hydroxyl-covered monoclinic HfO2(-111) with OH densities of 2.3 nm⁻² (terminal) and 2.3 nm⁻² (bridging), N atom (in C10H24N3W; bonded to C and W) of the adsorbed product of the step O-H* + W(NtBu)2(NMe2)2 → O-W(NtBu)2(NMe2)* + HNMe2, θ = 0.76 nm⁻² by r²SCAN ΔSCF on r²SCAN+rVV10 geometries (remark: not checked against measurements; the product may have lower forms) => core-level N 1s binding-energy shift (relative to N bonded to C and W in gaseous W(NtBu)2(NMe2)2) 0.29 eV, initial-state part of the N 1s shift (relative to N bonded to C and W in gaseous W(NtBu)2(NMe2)2) 1.23 eV, final-state (screening) part of the N 1s shift (relative to N bonded to C and W in gaseous W(NtBu)2(NMe2)2) -0.94 eV
(0001) surface of β-Si3N4 with NH2 and NH coverages of 6.0 and 6.0 nm⁻², N atom (in Cl3H5HfN3Ti; bonded to H, Ti and Hf) of the adsorbed product of the step Hf-N-H* + TiCl4 → Hf-N-TiCl3* + HCl (earlier: HfCl4 binds at N-H and loses Cl as HCl, then NH3 replaces the grafted group's Cl with NH2, releasing HCl (three times)), θ = 0.67 nm⁻² by HSE06 ΔSCF on r²SCAN+rVV10 geometries (remark: not checked against measurements; the product may have lower forms) => core-level N 1s binding-energy shift (relative to N bonded to 3 H in gaseous NH3) -5.45 eV